bare Ru(0001), reaction RuCpEt(CO)2 → C9H9O2Ru* + H* (by C-H scission; RuCpEt(CO)2 = dicarbonyl(cyclopentadienyl)(ethyl)ruthenium) at a full inhibitor layer of bis(dimethylamino)dimethylsilane (bound by SiMe2(NMe2)2 → SiC6H17N2* + ½ H2; 1.9 per nm²), 1.57 nm² cell, gas at 10 Pa / transition-state theory on optB88-vdW//r2SCAN+rVV10 (remark: not checked against measurements; an unconfirmed saddle; assumes that the H is carried off; the inhibitors move aside, over an unknown barrier; with estimated vibrations) / log10 of the site-normalised net rate (s⁻¹) at 150 °C, parallel reactions not considered: -8.4 / log10 of the site-normalised net rate (s⁻¹) at 250 °C, parallel reactions not considered: -7.4 / log10 of the site-normalised net rate (s⁻¹) at 350 °C, parallel reactions not considered: -6.7
Co(CO)3(NO) adsorbed on Si(100)-(2×1), with one OH and one H on each dimer, and every OH on the same side of the row, coverage 0.85 per nm², intact / RPBE-D3//r2SCAN+rVV10 (remark: not checked against measurements; at best metastable, as a reacted form is lower in r2SCAN+rVV10) / Ead (negative values indicate attraction to the surface): -0.38 eV
Mo(NH₃)(CO)₂_ads → Mo(NH₃)(CO)_ads + CO_ads on Mo₂N(001) (β phase, Mo/N surface termination) / harmonic transition-state theory on RPBE//rev-vdW-DF2 (remark: no saddle, as the path falls straight to the products) / base-10 logarithm of the per-site reverse rate constant in s⁻¹ at 300 °C and unit coverages: 9.0
MgO (magnesium oxide) (Fm-3m), O self-interstitial (Oᵢ), most stable configuration of each charge state / HSE (remark: not checked against measurements) / transition level ε(0/2-) measured from the VBM: 4.97 eV / pressure coefficient of the energy separation from the VBM up to the (0/-2) level: 47 meV/GPa / shift per unit pressure of the (0/-2) trap depth measured from the conduction band edge, EC − ET: 18 meV/GPa